First-principles data

| Compound | Space group | Functional | Remark | Energy of formation [eV/atom] |
|---|---|---|---|---|
| Zr$_6$O$_3$N | R3, #146 | DFT (r2SCAN) | - | -2.17 |
| Hf2Au3 | P4/nmm | TM | doubtful: it includes the strain energy of another functional's geometry | -0.54 |
| intermetallic TiTa$_4$W$_5$ | P4/mmm, #123 | PET-MAD-S 1.6 (machine-learned potential) | - | -0.07 |
| intermetallic WNi$_2$Co | Ama2, #40 | hybrid DFT (HSE06) | doubtful: the cells may be in different spin or electronic states, so their differences needn't come from the stated change | 0.27 |